Computed values

With ωB97X-D3(BJ), we obtain for gaseous Co(C2Me2)(CO)2(NO) (name: (2-butyne)dicarbonyl(nitrosyl)cobalt) an angle C-Co-N of 114 deg and a C2Me2-Co-N angle of 115 degrees.